Simulation summary

formula  case  method  remark  result
(110) surface of molybdenum with a 2×1 superstructure of oxygen in threefold hollows at half-monolayer coverage  C atom (in C5H7O2; bonded to O and 2 C; one of 2 alike) of reacted acetylacetone (enol) (split into C5H7O2 (on Mo) and H (on Mo)), θ = 0.89 nm⁻²  PBEsol ΔSCF on r2SCAN+rVV10 geometries  its lab check passed, but had no case like this; other products may be lower  binding energy of the C 1s photoemission line (zero at the Fermi level, calibrated using one measured line) 285.46 eV
CH3CH/CoSi2(111) (Si-terminated)  -  rev-vdW-DF2  -  q_ads (Bader) -0.79 e; ΔΦ_ads at an area of 1.12 nm² per adsorbate -0.29 eV; largest harmonic frequency of the adsorbed species 2982 cm-1